Q: What does DFT-r2SCAN give for the (210) facet of Zr₆InSb [Pm3̄, cubic]?
A: The vacuum work function is 3.75 eV.

Task: estimate the DFT-r2SCAN result for the (100) facet of Mo₂P (dimolybdenum phosphide) [P2₁/m, monoclinic].
Answer: vacuum work function 4.59 eV

Task: estimate the DFT-r2SCAN result for the (0001) facet of ScTi₄B₆C₂ [R3̄m, rhombohedral].
Answer: vacuum work function 3.29 eV

Task: estimate the DFT-r2SCAN result for the (101) surface of In5GaPb4 [P4/m].
Answer: vacuum work function 3.94 eV

Task: estimate the DFT-r2SCAN result for the (011) facet of distorted rutile molybdenum(IV) oxide.
Answer: vacuum work function 5.32 eV
As measured, MoO2 (P21/c) has a work function of 5.9 eV (photoemission spectroscopy).

Q: What does DFT-r2SCAN give for the (011) surface of Ni3Si2 [Pmmn] (no spin)?
A: The vacuum work function is 4.85 eV.

Task: estimate the DFT-r2SCAN result for the (100) surface of Pt2AlSi3 [P-4m2].
Answer: vacuum work function 4.69 eV

Q: What does r2SCAN+rVV10 give for the (101) surface of Ta3SeS8 [P21/m]?
A: The vacuum work function is 5.11 eV.

Q: What does DFT-r2SCAN give for the (102) facet of Mg₂GaSbN₄ [I4̄2m, tetragonal]?
A: The vacuum work function is 4.57 eV.

Task: estimate the DFT-r2SCAN result for the (310) facet of Pt₃Cu₂In₃ [Cmcm, orthorhombic].
Answer: vacuum work function 4.33 eV

Task: estimate the DFT-r2SCAN result for the (201) facet of Ta₄PtP [P4/mcc, tetragonal].
Answer: vacuum work function 4.09 eV

Q: What does DFT-PBEsol give for the (110) facet of ScTiRu₂ [P4/mmm, tetragonal]?
A: The vacuum work function is 4.25 eV.

Q: What does DFT-r2SCAN give for the (0001) facet of Ti₃V₂Sn₃ [P6₃/mcm, hexagonal]?
A: The vacuum work function is 4.08 eV.

Q: What does r2SCAN+rVV10 give for the (310) facet of TiNb₂ [P2₁/m, monoclinic]?
A: The vacuum work function is 4.07 eV.

Q: What does r2SCAN+rVV10 give for the (101̄) facet of Ta₄As₃ [C2/m, monoclinic]?
A: The vacuum work function is 4.03 eV.

Q: What does DFT-r2SCAN give for the (211) facet of LaIrSb₃ [Pbcm, orthorhombic]?
A: The vacuum work function is 4.03 eV.

Q: What does DFT-r2SCAN give for the (11-24) surface of Mo2SiAs [P-6m2]?
A: The vacuum work function is 4.44 eV.

Task: estimate the DFT-r2SCAN result for the (2̄21) facet of Sc₇Ti₂TaN₁₀ [P1̄, triclinic].
Answer: vacuum work function 2.20 eV

Q: What does DFT-PBEsol give for the (211) facet of Os₄AlSi₃ [Im3̄m, cubic]?
A: The vacuum work function is 4.99 eV.

Task: estimate the DFT-r2SCAN result for the (110) facet of Ga₄ON₃ [P4̄3m, cubic].
Answer: vacuum work function 4.66 eV

Q: What does r2SCAN+U give for the (110) surface of Pt2TiO6 [P42/mnm]?
A: The vacuum work function is 6.80 eV.

Q: What does DFT-r2SCAN give for the (310) facet of CaDyLuTa₂WN₆ [C222₁, orthorhombic]?
A: The vacuum work function is 3.10 eV.

Q: What does DFT-r2SCAN give for the (001) surface of WGe2 [I4/mmm]?
A: The vacuum work function is 4.58 eV.

Task: estimate the DFT-r2SCAN result for the (001) surface of AgCd3 [Pmmn].
Answer: vacuum work function 4.02 eV